Computed values

compound	symmetry	theory	result
Tl3VSb3Se8	R-3m, rhombohedral	r2SCAN+rVV10	net moment 0.00 μB/atom
Hf5In3B	P6_3/mcm, hexagonal	r2SCAN	interband ε2 (0.5 eV) 54; interband ε2 (0.75 eV) 40; interband ε2 (1 eV) 28; interband ε2 (1.25 eV) 28; interband ε2 (1.5 eV) 25; interband ε2 (2 eV) 18
WO(P2O7)	Pnma, orthorhombic	r2SCAN+rVV10	volume 12.7 Å³/atom
YCoAl3	Pnma, orthorhombic	r2SCAN	volume 17.3 Å³/atom